Computed values

With DFT-r2SCAN, we obtain for neutral antisite sulfur on the silver sublattice (S_Ag) in orthorhombic AgLaS2SrTe (Cmcm) (36-atom cell) (remark: doubtful) a net spin moment of the cell of 0.333 μB and a largest spin moment on one atom of 0.080 μB. Calculations on a silver-for-silicon substitution (Ag_Si) in zircon-type ZrSiO4 (1 in 6) with TM yield a net spin moment of the cell of 1 μB and a largest spin moment on one atom of 0.283 μB. Calculations on the (100) surface plane of tetragonal HfIr8 (I4/mmm) (8.2 Å film) with DFT-HSE06 yield a computed band gap of 0.00 eV. Calculations on the (010) surface plane of monoclinic Mo6TaTi2 (C2/m) (13.2 Å film) with DFT-PBEsol yield a surface energy of 2.98 J/m2.